First-principles data

single Ag adatom at a triangular-microfacet step edge (B step) on the (111) face of Rh
functional: r²SCAN+rVV10
remark: the slab's magnetism may be an artefact
step attachment energy at the ascending step edge, relative to the terrace (negative if bound to the step): -0.579 eV